Calculated properties

Crystal & Space group & System & Theory & Remark & Result \\
\hline
Y3TaN4 & Cmmm, orthorhombic & P in an interstitial position (P_i) & r2SCAN meta-GGA & - & relaxation volume of one P interstitial 31.9 Å³; Δμ_tot of the cell upon incorporation of a single P atom 0.00 Bohr magnetons \\
Fe7Ni2 & P-3m1, trigonal & P in an interstitial position (P_i) & r2SCAN meta-GGA & - & relaxation volume of one P interstitial 16.8 Å³; Δμ_tot of the cell upon incorporation of a single P atom -1.21 Bohr magnetons \\
Hf5Si3N & P63/mcm, hexagonal & P in an interstitial position (P_i) & r2SCAN meta-GGA & with one N atom pushed out of its site & relaxation volume of one P interstitial 19.6 Å³ \\
orthorhombic Ni4B3 & - & P in an interstitial position (P_i) & r2SCAN meta-GGA & with one B atom pushed out of its site & relaxation volume of one P interstitial 16.5 Å³ \\
Ti8C3N2 & C2/m, monoclinic & P in an interstitial position (P_i) & r2SCAN meta-GGA & with one N atom pushed out of its site & relaxation volume of one P interstitial 13.5 Å³ \\
thortveitite-type Sc2Ge2O7 & - & P in an interstitial position (P_i) & r2SCAN meta-GGA & - & relaxation volume of one P interstitial 11.7 Å³; Δμ_tot of the cell upon incorporation of a single P atom 1 Bohr magnetons \\
Zr3GeN2 & P63/mmc & interstitial P & r2SCAN meta-GGA & - & relaxation volume of one P interstitial 12.5 Å³; Δμ_tot of the cell upon incorporation of a single P atom 0.00 Bohr magnetons \\
Mo3Si4 & I4/mmm, tetragonal & P in an interstitial position (P_i) & r2SCAN meta-GGA & - & relaxation volume of one P interstitial 21.0 Å³; Δμ_tot of the cell upon incorporation of a single P atom 0.00 Bohr magnetons \\
VMoC & P3m1, trigonal & P in an interstitial position (P_i) & r2SCAN meta-GGA & - & relaxation volume of one P interstitial 13.4 Å³; Δμ_tot of the cell upon incorporation of a single P atom 0.00 Bohr magnetons \\
L12 HfAl3 & - & P in an interstitial position (P_i) & r2SCAN meta-GGA & - & relaxation volume of one P interstitial 17.0 Å³; Δμ_tot of the cell upon incorporation of a single P atom 0.00 Bohr magnetons \\
MoPt3Si4 & Pnma, orthorhombic & P in an interstitial position (P_i) & r2SCAN meta-GGA & - & relaxation volume of one P interstitial 23.5 Å³; Δμ_tot of the cell upon incorporation of a single P atom 0.00 Bohr magnetons \\
alpha-PbO2 & - & P in an interstitial position (P_i) & r2SCAN meta-GGA & - & relaxation volume of one P interstitial 48.5 Å³; Δμ_tot of the cell upon incorporation of a single P atom 0.00 Bohr magnetons \\
Sc3C4 & P4/mnc & interstitial P & r2SCAN meta-GGA & - & relaxation volume of one P interstitial 19.2 Å³; Δμ_tot of the cell upon incorporation of a single P atom 0.00 Bohr magnetons \\
La2MgRuO6 & R-3, rhombohedral & P in an interstitial position (P_i) & r2SCAN meta-GGA & - & relaxation volume of one P interstitial 24.2 Å³; Δμ_tot of the cell upon incorporation of a single P atom -5 Bohr magnetons \\
Y2(CN2)3 & C2/m, monoclinic & P in an interstitial position (P_i) & r2SCAN meta-GGA & - & relaxation volume of one P interstitial 10.3 Å³; Δμ_tot of the cell upon incorporation of a single P atom 0.00 Bohr magnetons \\
Sc2AsS & R-3m & interstitial P & r2SCAN meta-GGA & with one S atom pushed out of its site & relaxation volume of one P interstitial 36.9 Å³ \\
NiPtSi2 & P21/m, monoclinic & P in an interstitial position (P_i) & r2SCAN meta-GGA & - & relaxation volume of one P interstitial 17.5 Å³; Δμ_tot of the cell upon incorporation of a single P atom 0.00 Bohr magnetons \\
Ta2Nb3 & Fmmm & interstitial P & r2SCAN meta-GGA & - & relaxation volume of one P interstitial 21.2 Å³; Δμ_tot of the cell upon incorporation of a single P atom 0.00 Bohr magnetons \\
Gd3Al5O12 garnet & - & P in an interstitial position (P_i) & r2SCAN meta-GGA & - & relaxation volume of one P interstitial 29.0 Å³; Δμ_tot of the cell upon incorporation of a single P atom 1 Bohr magnetons \\
Ca2GdO3 & P-3m1, trigonal & P in an interstitial position (P_i) & r2SCAN meta-GGA & with one O atom pushed out of its site & relaxation volume of one P interstitial 40.1 Å³ \\
Nb2Mo2AlC3 & P63/mmc & interstitial P & r2SCAN meta-GGA & - & relaxation volume of one P interstitial 10.5 Å³; Δμ_tot of the cell upon incorporation of a single P atom 0.00 Bohr magnetons \\
NiPt3Si4 & P21/m & interstitial P & r2SCAN meta-GGA & - & relaxation volume of one P interstitial 20.1 Å³; Δμ_tot of the cell upon incorporation of a single P atom 0.00 Bohr magnetons \\
Ti2InN & P63/mmc, hexagonal & P in an interstitial position (P_i) & r2SCAN meta-GGA & with one N atom pushed out of its site & relaxation volume of one P interstitial 29.0 Å³ \\
ScFeB4 & Pbam & interstitial P & r2SCAN meta-GGA & with one B atom pushed out of its site & relaxation volume of one P interstitial 16.5 Å³ \\